First-principles data

hybrid DFT (HSE06) run on CdHg4S5 (space group Imm2), (1 0 0) slab, film thickness 6.2 Å finished: CBM depth below vacuum = 4.30 eV
BLYP run on MgZnO2 (space group R3m), (11-20) surface, 8.1 Å film finished: CBM depth below vacuum = 3.32 eV
DFT (PBE) run on In2AlPSb2 (space group Imm2), (0 1 0) slab, film thickness 11.0 Å finished: CBM depth below vacuum = 4.17 eV
WC run on ZrNBr (zirconium nitride bromide), ultrathin sheet finished: CBM depth below vacuum = 4.64 eV
DFT (PBEsol) run on Cs2PtH6 (space group Fm-3m), (1 1 0) slab, film thickness 9.4 Å finished: CBM depth below vacuum = 1.48 eV
DFT (r2SCAN) run on Sn2Ge4Se3Te3 (space group Cm), (0 1 0) slab, film thickness 12.5 Å finished: CBM depth below vacuum = 4.02 eV
DFT (LDA) run on monoclinic zirconia, (0 1 0) slab, film thickness 10.5 Å finished: CBM depth below vacuum = 1.90 eV; vs expt.: ZrO2 (phase not stated): electron affinity 2.07 eV
DFT (LDA) run on SnHfS3 (space group Pnma), (0 1 0) slab, film thickness 5.5 Å finished: CBM depth below vacuum = 4.44 eV
DFT (LDA) run on InSb3Te6 (space group Cm), sheet, 2 layers (remark: doubtful) finished: CBM depth below vacuum = 4.72 eV
DFT (PBE) run on InGa3P4 (space group P3m1), (11-20) slab, film thickness 9.9 Å finished: CBM depth below vacuum = 3.85 eV
HSE06@PBE run on cubic lanthanum oxyfluoride (space group F-43m), (1 1 0) slab, film thickness 8.2 Å finished: CBM depth below vacuum = 0.80 eV
PW91 run on Ga3NAs2 (space group Imm2), (1 0 0) slab, film thickness 7.5 Å finished: CBM depth below vacuum = 3.83 eV
DFT (PBE) run on PtSSe (space group P21/m), ultrathin sheet, 1-layer finished: CBM depth below vacuum = 4.22 eV
DFT (PBEsol) run on Zr2VN3 (space group P-3m1), (10-10) surface, 5.4 Å film (remark: doubtful) finished: CBM depth below vacuum = 3.18 eV
DFT (LDA) run on Ta2O5 (tantalum pentoxide) (space group Cmmm), (1 1 0) slab, film thickness 11.1 Å finished: CBM depth below vacuum = 4.50 eV; vs expt.: Ta2O5 (phase not stated): electron affinity 3.3 eV
DFT (r2SCAN) run on BeHgZnTe3 (space group Cm), (0 1 0) slab, film thickness 6.4 Å finished: CBM depth below vacuum = 3.63 eV